HISS + transition-state theory with a kT/h prefactor run on Si dangling bond (Si₂Ge back-bonds) near the interface of SiO2 with Si0.5Ge0.5(001) strained to the Si lattice, 0.8 Å into the Si0.5Ge0.5 from interface 2, total charge 0, reaction: Si-H + H2O → Si-OH + H2 (remark: one path at one site in one model; not checked against measurements) finished: log10 of the zero-point-corrected forward rate per second (at 125 °C) = -3.5, log10 of the zero-point-corrected forward rate per second (at 400 °C) = 3.4, log10 of the zero-point-corrected reverse rate per second (at 125 °C) = -6.2, log10 of the zero-point-corrected reverse rate per second (at 400 °C) = 1.8
B3LYP-D4/C-PCM run on transition state 1 in the aqueous-phase Si–Ge scission of the SiGe model cluster Si(GeH3)(OH)2-GeH3 by HF, 6 further explicit waters, etchant at 1 mol/L, associative path; at this point: Si-F forms finished: Si-Ge distance (bond to the leaving group) = 2.390 Å, magnitude of the imaginary frequency = 76 cm-1, Si-F distance (forming bond) = 2.369 Å, angle between the forming bond and the bond to the leaving group = 78 degrees
rev-vdW-DF2 run on the reaction CH3OH* → CH3O* + H* on Ru(0001) precovered with 11.8 O per nm², 1.02 nm² cell (remark: not checked against measurements) finished: reaction energy (each species adsorbed separately) = 0.40 eV
GGA-PBEsol run on AlAs (F-43m), under a constant hydrostatic pressure of 4 GPa, in tension along [100], other stresses relaxed, stress and strain counted from the hydrostatic state finished: true tensile stress (at 1% tensile strain) = 0.74 GPa, true tensile stress (at 2.5% tensile strain) = 1.92 GPa, true tensile stress (at 5% tensile strain) = 4.04 GPa, true tensile stress (at 7.5% tensile strain) = 6.38 GPa, true tensile stress (at 10% tensile strain) = 8.88 GPa, true tensile stress (at 12.5% tensile strain) = 11.5 GPa
PBEsol at r2SCAN's lattice run on wurtzite GaN (P6_3mc), Be interstitial, charge +2, C3v symmetry finished: mean distance from Be to 3 N neighbours (for the defect's Be) = 1.688 Å
HSE06 run on V_As defect in the vicinity of the interface between HfO2 and the Ga-terminated (001) surface of GaAs, 4.7 Å into the GaAs from interface 1, the upper cation-terminated (001) face of GaAs against HfO2, at a site bonded to 4 Ga (remark: one site in one model; not converged with the cell's size; this method missed its lab check) finished: effective correlation energy U (charge 0) = -0.02 eV
CCSD(T)//ωB97X-D3(BJ) run on electron-induced loss of a singly charged hydrogen cation from gas-phase MnH(CO)4 leaving neutral Mn(CO)4 and 2 free electrons (remark: not checked against measurements; some of this molecule's thresholds have a large triples correction; a ground state's spin is unsure) finished: thermochemical threshold energy at 0 K = 16.59 eV
r²SCAN run on amorphous indium-gallium oxide (1:2 In:Ga), In atom (bonded to 5 O; to 6 O without the defect; 3.64 Å from the defect) at an O vacancy (charge 0; the missing O was bonded to 1 In and 2 Ga; nearest metals Ga at 1.7 Å, In at 1.8 Å, Ga at 2.4 Å, Ga at 3.4 Å and Ga at 3.4 Å) (remark: not checked against measurements; a learned potential made the glass; it may ionize in a larger cell; with the core hole its sign may differ) finished: initial-state In 1s binding-energy shift (relative to its element's mean in the defect-free film) = 0.61 eV, initial-state In 1s binding-energy shift (relative to the same atom without the defect) = 0.04 eV
r²SCAN run on amorphous InGaZnO_x (In/Ga/Zn molar ratio 2/3/1), Zn atom (bonded to 4 O; 3.82 Å from the defect) at an O vacancy (charge +2; the missing O was bonded to 2 In and 2 Ga; nearest metals Ga at 2.4 Å, In at 2.5 Å, Ga at 2.6 Å, In at 2.9 Å and In at 3.6 Å) (remark: such values missed their lab check; a learned potential made the glass) finished: quadrupole coupling C_Q of ⁶⁷Zn = 13.7 MHz, field-gradient asymmetry η = 0.84
PBEsol on r2SCAN geometries run on substitutional Be on the Ta site in amorphous Ta40W35Si25, mean over sites (remark: not checked against measurements; a learned potential made the glass; only 2 sites gave a value) finished: substitution energy (against bulk Be and bulk Ta) = 1.04 eV
HSE06 ΔSCF on r2SCAN geometries run on amorphous InGaZnO_x (In/Ga/Zn molar ratio 10/1/1), O atom (neighbours Ga at 1.85 Å (which has 4 O), Zn at 2.07 Å (5 O), In at 2.12 Å (4 O); 3.01 Å from the defect) at an O vacancy (charge 0; the missing O was bonded to 3 In and 1 Ga; nearest metals Ga at 1.7 Å, In at 1.9 Å, In at 2.4 Å, In at 2.9 Å and In at 3.5 Å) (remark: not checked against measurements; a learned potential made the glass) finished: core-level O 1s binding-energy shift (relative to its element's mean in the defect-free film) = 0.45 eV
RPBE on r2SCAN geometries run on BN (F-43m), nitrogen recoil atom, bonded to 4 B, 184-atom cell at 0 K, kicked along [-0.08 -1 -0.75], 33° from pointing at a bonded neighbour, on a line that passes 0.4 Å from the N atom 2.5 Å ahead, one trajectory after a recoil of 32.6 eV (remark: not checked against measurements) finished: potential energy over the perfect crystal's (at the trajectory's highest frame) = 25.40 eV
HSE06-D3(BJ)//r2SCAN+rVV10 run on AlN(000-1) under H coverage, reaction NH2(g) + H* → NH3(g) (abstraction by a radical) at a surface N atom, H on three top atoms in four, 1.00 nm² cell (remark: not checked against measurements) finished: adsorption energy before reaction (negative if bound) = -0.48 eV, reaction energy (from the separated reactants to the separated products) = -0.01 eV, reaction energy (from the separated reactants to the adsorbed products, before desorption) = -0.47 eV, desorption energy of the gaseous product = 0.46 eV
PBE0-D3(BJ)//ωB97X-D3(BJ) run on the product complex of the gas-phase ligand exchange Sb(N(CH3)2)3 + AlCl3 → Sb(N(CH3)2)2Cl + Al(N(CH3)2)Cl2, singlet (remark: not checked against measurements) finished: enthalpy at 298 K relative to the separated reactants = -205.4 kJ/mol
HSE06 run on 4H-SiC, complex formed by As at the Si position and a N interstitial, in its lowest form at each charge (remark: not checked against measurements) finished: change in formation energy at a hydrostatic volume change of -1.5% (charge +1, Fermi level at the valence band top) = 290 meV, change in formation energy at a hydrostatic volume change of +1.5% (charge +1, Fermi level at the valence band top) = -279 meV, change in formation energy at -2% biaxial strain in the (001) plane (charge +1, Fermi level at the valence band top) = 827 meV, change in formation energy at +2% biaxial strain in the (001) plane (charge +1, Fermi level at the valence band top) = -647 meV, change in formation energy at -1% strain under uniaxial stress along [100] in the most favourable orientation (charge +1, Fermi level at the valence band top) = 101 meV, change in formation energy at +1% strain under uniaxial stress along [100] in the most favourable orientation (charge +1, Fermi level at the valence band top) = -171 meV
RPBE//r2SCAN+rVV10 run on Si(100)-2×1 with the dangling bond of every dimer atom saturated by one Cl, etch step (*Si)2(*SiCl)SiCl + ClF(g) → (*Si)2SiClF + *SiCl2 (ClF breaking the Si-Si dimer bond), 1.18 nm² cell (remark: r2SCAN+rVV10 missed its lab check on barriers; a lower path may exist; for an etchant aimed at that atom, though a free one may go elsewhere; the molecule's second half may instead land elsewhere or escape) finished: reverse barrier = 3.41 eV